First-principles data

When a vacancy on the aluminum sublattice in α-Al₂O₃ (charge +2, spin 3/2, about C1 symmetry, nucleus: Al with 6 O at 1.82 to 1.99 Å, 1.94 Å from the atom with the most spin) is calculated with r²SCAN on HSE06 geometries (remark: a lower, rearranged state exists; the state is in doubt; the isotropic part lacks core polarization), the isotropic ²⁷Al hyperfine coupling a is -7.03 MHz and the axial ²⁷Al hyperfine coupling b (A∥ = a + 2b) is 0.36 MHz.